{"formula": "(101) face of alpha-cristobalite SiO2 carrying 4.9 hydroxyls per square nanometre as single silanols", "case": "O atom (bonded to C and Al; accepting an H bond from O; one of 2 alike) of intact adsorbed Al(OiPr)3, coverage 0.61 per nm²", "xc": "r2SCAN ΔSCF on r2SCAN+rVV10 geometries", "remark": "not checked against measurements", "core-level O 1s binding-energy shift (relative to O bonded to C and Al in gaseous Al(OiPr)3) [eV]": -0.40, "initial-state part of the O 1s shift (relative to O bonded to C and Al in gaseous Al(OiPr)3) [eV]": 0.28, "final-state (screening) part of the O 1s shift (relative to O bonded to C and Al in gaseous Al(OiPr)3) [eV]": -0.68}
{"formula": "amorphous InGaZnO4 (cooled at 3 K/ps)", "case": "O atom (neighbours Zn at 1.90 Å (which has 5 O), Zn at 2.00 Å (4 O), In at 2.13 Å (5 O); 2.42 Å from the defect) at an O vacancy holding one H (charge -1; as H on metal; the missing O was bonded to 2 Ga and 1 Zn; nearest metals Zn at 1.4 Å, Ga at 1.4 Å, Ga at 2.0 Å, Zn at 3.4 Å and Zn at 3.7 Å)", "xc": "LAK ΔSCF on r2SCAN geometries", "remark": "not checked against measurements; a learned potential made the glass; it may ionize in a larger cell; metals trap two of the electrons, and in HSE06 such forms are almost never as stable as charge +1; without the cell's charged background, about 0.2 eV higher per unit of positive charge", "core-level O 1s binding-energy shift (relative to its element's mean in the defect-free film) [eV]": -1.19}